Calculations on the (110) surface of WIr2Al [P4/mmm] (4.0 Å film) with DFT-HSE06 (remark: doubtful: it includes the strain energy of another functional's geometry) yield a surface energy σ of 3.1 J/m2.
Calculations on a (001)-cut slab of Fe3Pt2 (about 9 Å thick ({100} on the underlying cubic axes), with Ru for the outermost Fe) with DFT-r2SCAN (remark: doubtful) yield a WF of 4.8 eV.
Calculations on a neutral barium-site vacancy (next to 4 Cu and 12 Ga) in Ba2CuGa7 [No. 99] (30-atom cell, from the pure elements) with DFT-PBEsol yield a formation energy E_f of 3.5 eV.
With M08-SO, we obtain for SrYAuSe3 [No. 11] a calculated band gap Eg of 3.2 eV.
Calculations on Mg2ZrTiNi4Bi4 [No. 82] with r2SCAN0 yield a calculated band gap Eg of 1.0 eV.
With SevenNet-0 (machine-learned potential), we obtain for Rb2KAs(0001) surface [No. 194] (10.7 Å film) a surface energy σ of 0.1 J/m2.
With HISS+SOC, we obtain for the (101) surface of LiLuF4 [I41/a] (9.2 Å film) a calculated band gap Eg of 9.3 eV. As measured, bulk LiLuF4 (scheelite, I41/a) has a band gap of 11.0 eV.
Calculations on the (100) surface of Hf8Sn [I4/mmm] (9.5 Å film) with DFT-HSE06 (remark: doubtful: it includes the strain energy of another functional's geometry) yield a surface energy σ of 2.1 J/m2.